| Formula | Theory | Remark | Harmonic (Allen-Feldman) thermal conductivity at 600 K [W m⁻¹ K⁻¹] |
|---|---|---|---|
| Al2O3–TiO2–La2O3 glass (54.6 mol% Al2O3, 31.9 mol% TiO2, 13.4 mol% La2O3) | r2SCAN+rVV10 | a learned potential made the glass; this method failed its lab check; its conductivities tend to be low | 1.33 |